First-principles data

HCO adsorbed on Ru(0001) precovered with 2.0 CH2CHCHCH2 per nm² (1.02 nm² cell) was studied in rev-vdW-DF2 (remark: an adsorbed state may be short-lived), where its shortest C-Ru distance (adsorbate C, surface Ru) equals 2.01 angstrom, its shortest O-Ru distance (adsorbate O, surface Ru) equals 2.14 angstrom, its C–H bond distance in the adsorbate equals 1.11 angstrom and its C–O bond distance in the adsorbate equals 1.33 angstrom.